Simulation summary

[DFT (r2SCAN)] Cu₄Ge₂Te₅Se (P1): density = 5.971 g/cm^3, mean nearest-neighbour distance = 2.496 Å, a = 6.907 Å, b-axis lattice constant = 7.186 Å, cell parameter along the c axis = 7.212 Å, mean Se–neighbor distance (4 nearest neighbors) = 2.414 Å